DFT results

At the mBJ level, wurtzite BeO shows a calculated widest gap near the Fermi level of 9.720 eV and a calculated gap between filled and empty levels of 9.720 eV. Experimentally, it has a band gap of 10.4 eV. According to MN15-L, Hf2Ta2SSe7 (P3m1) has a density of states within about 0.4 eV of the Fermi level of 0.342 states/eV per atom. At the HSE06 level, trigonal Sn₂AgAu₃In₂Bi₂ (#156) (remark: doubtful: it includes the strain energy of another functional's geometry) shows an energy of mixing from SnAu2InBi and SnAg2InBi in the P3m1 structure of 6.253 meV/atom. At the DD-PBE0 level, orthorhombic potassium sodium indium antimonide (K₂NaInSb₂) (#64) shows a calculated widest gap near the Fermi level of 1.246 eV and a calculated gap between filled and empty levels of 1.246 eV. At the PET-MAD-S 1.6 (machine-learned potential) level, monoclinic Li₆La₂Ag₇Au intermetallic (#6) shows a formation energy of -0.26 eV per atom. At the HSE06 level, rhombohedral Ca₆CoNiMn₂O₁₂ (#155) (remark: not the ground state; doubtful: it includes the strain energy of another functional's geometry) shows an energy of mixing from Ca3CoMnO6 and Ca3NiMnO6 in the R-3c structure of 0.228 meV/atom. At the PBEsol level, substitutional Pt on the Pd site (site 4 of 5) in tetragonal MnPd₁₄Cu intermetallic (#123) (on 1 of 28 sublattice sites) shows a substitution energy of -0.17 eV. At the PBEsol level, monoclinic NaLi₂Ca₆N₃Se₃ (#12) (remark: doubtful: it relaxed to a cell whose proportions differ from the given one's by over 8%) shows a formation energy of -1.22 eV per atom. At the r2SCAN level, the (1 1 0) surface plane of tetragonal HfNb₂CN₂ (#107) (6.7 Å slab) shows a density of states within about 0.2 eV of the Fermi level of 0.343 states/eV per atom. At the vdW-DF-cx level, the (1 0 0) surface plane of tetragonal zirconium tantalum carbide (ZrTaC₂) (#129) (9.6 Å slab) (remark: doubtful: it includes the strain energy of another functional's geometry) shows a surface energy of 3.68 J/m². According to PET-OMAD-S (machine-learned potential), orthorhombic Ir₈Cu₂Al₅Ga intermetallic (#38) has a bulk modulus of 228 GPa. At the TM level, cubic TiAgCuAl intermetallic (#216) shows a density of states within about 0.4 eV of the Fermi level of 0.559 states/eV per atom. At the r2SCAN level, a neutral Si vacancy defect (site 3 of 5) in monoclinic Zr₂Ti₆Si₇Ge (#8) (calculated in a cell of 32 atoms) shows a density of states within about 0.4 eV of the Fermi level of 0.501 states/eV per atom. At the PBEsol level, a neutral Se vacancy defect (next to 1 Hf and 2 Zr) in monoclinic Hf₃ZrS₄Se₄ (#10) (calculated in a cell of 24 atoms) (remark: doubtful: the moment doesn't fit the electron count, so bands are partly filled on this k-mesh) shows a net spin moment of the cell of 1.733 μB and a largest spin moment on one atom of 0.588 μB. At the r2SCAN-L level, tetragonal zirconium silicide (Zr₂Si) (#140) shows a density of states within about 0.4 eV of the Fermi level of 0.595 states/eV per atom. According to HSE06, triclinic ordered Ta₁.₅Nb₁.₅B₄ (#2) has a formation energy of -0.90 eV per atom.